First-principles data

AuAl in Pm-3m, on the lattice of PdAl by HSE06 hybrid DFT → theoretical band-gap energy 0.00 eV; vs expt.: unstrained AuAl (phase not stated): band gap 0 eV (metallic, no gap)
MgZn2SeTe2 in Imm2 by MN15 → theoretical band-gap energy 3.52 eV
IrPtAg2Cu6 in Pm by vdW-DF-cx (remark: doubtful: it includes the strain energy of another functional's geometry) → ΔHf 0.05 eV per atom
RbNaTiO3 in Cmcm by PBEsol+DMFT → largest local d moment surviving at long times in the paramagnet 0.024 μB, largest equal-time local magnetic moment of any d shell 1.208 μB
K2H2TeS in Cm by r2SCAN meta-GGA (remark: doubtful) → mixing energy relative to KHTe and KHS in the P1 structure 8.200 meV per atom
Ag2ZnGeSe3S in Cm by r2SCAN meta-GGA → ΔHf -0.39 eV per atom
SnSi5 in P3m1, +3% biaxial strain in the (0001) plane by GGA-PBEsol → strain-induced change in total energy 20.86 meV per atom, avg. in-plane stress (+ = tension) 4.869 GPa
Heusler MnPd2In, +0.75% biaxial strain in the (001) plane by GGA-PBEsol → atomic volume 15.7 A^3/atom
LiAl2S3I in Cm by GGA-PBEsol → Debye temperature derived from elastic moduli 275.8 K
Ti3Cu2NiGaAl2 in Amm2 by r²SCAN+rVV10 → ΔHf -0.43 eV per atom
AgZr6Sn in P-6m2 by GGA-PBEsol → theoretical band-gap energy 0.00 eV
MgCd2Cl6 in C2/m by PET-OMat-S+D3(BJ) (machine-learned potential) → ΔHf -1.61 eV per atom
HfMoWC2 in R3m by SevenNet-0 (machine-learned potential) → atomic volume 12.8 A^3/atom
LaInSi in P63/mmc by GGA-PBEsol (remark: without LO-TO splitting) → top zone-centre optical mode 315 1/cm
Ti2Nb2Ru in R-3m by r²SCAN+SOC → theoretical band-gap energy 0.00 eV
Ba2SrRuO6 in I4/m, -1% biaxial strain in the (001) plane by r2SCAN meta-GGA (remark: not the ground state; without LO-TO splitting) → top zone-centre optical mode 744 1/cm
YPtAs in P-6m2 by BLYP → D(E) averaged from about 0.2 eV below to about 0.2 eV above EF 0.392 states/eV per atom, mean Fermi velocity ⟨vF⟩ 4.943 10⁵ m/s
SrMg3Pd2 in P6/mmm by r2SCAN meta-GGA → product of resistivity and electron mean free path along the c direction 9.116 10⁻¹⁶ Ω m²
Ca3NiAl3Si2 in P-62m by SCAN → ΔHf -0.48 eV per atom
YCuSe2 in P2/m, on the lattice of YCuS2 by r²SCAN+D3(BJ) → theoretical band-gap energy 0.53 eV
PtMnTe4 in P2/m by r²SCAN+SOC (remark: not the ground state) → D(E) averaged from about 0.2 eV below to about 0.2 eV above EF 0.369 states/eV per atom, maximum atom-resolved spin moment 3.780 μB, largest single-atom μ_orb (magnitude) 0.028 μB
Co3Ni in Pm-3m, at 3 GPa by PBEsol+DMFT → theoretical band-gap energy 0.00 eV
TaFeNiAl in F-43m by PBEsol+DMFT → theoretical band-gap energy 0.00 eV
Mg2ScPt3 in P4/mmm by SG4 (remark: without LO-TO splitting) → top zone-centre optical mode 354 1/cm
Rh2CuGe in Fm-3m by r2SCAN meta-GGA → length of lattice vector a 5.937 angstrom, crystal density 10.85 g/cm^3, average nearest-neighbor distance 2.571 angstrom
CaAg2S2 in I4/mmm by GGA-PBEsol → crystal density 5.452 g/cm^3, average nearest-neighbor distance 2.747 angstrom, length of lattice vector a 3.821 angstrom, cell length c 13.35 angstrom, ⟨dNN⟩ (Ca site, 8-fold coordination) 3.082 angstrom
Pd3Cu2Ge in Cmmm, -3% uniaxial strain along [010], other dimensions held by GGA-PBEsol → softest optical mode frequency at q = 0 (negative if unstable) 101.4 1/cm
GaIn4As3P2 in R3m, at 3 GPa by GGA-PBEsol → atomic volume 24.8 A^3/atom
Cs4BiSb3N4 in Cm by r2SCAN meta-GGA → D(E) averaged from about 0.4 eV below to about 0.4 eV above EF 0.605 states/eV per atom, Γ-point frequency of the computational cell's topmost phonon branch 2035 1/cm, mixing energy relative to CsBiN and CsSbN in the C2/m structure -0.722 meV per atom
In2Ga3Sb2As3 in Imm2 by MACE-MPA-0 (machine-learned potential) → Voigt–Reuss–Hill shear modulus 23.23 GPa, Young's modulus E in the Hill approximation 60.28 GPa, ν (Hill average) 0.298, calculated Vickers hardness (empirical relation) 3.507 GPa, polycrystalline P-wave velocity 3.907 km/s, transverse acoustic velocity vT in polycrystalline form 2.097 km/s
MnPdO4 in P-1 by r²SCAN+rVV10 → net spin moment 0.00 μ_B/atom
MoCu3 in P4/mmm by HSE06 hybrid DFT → D(E) averaged from about 0.2 eV below to about 0.2 eV above EF 0.349 states/eV per atom, mean Fermi velocity ⟨vF⟩ 6.466 10⁵ m/s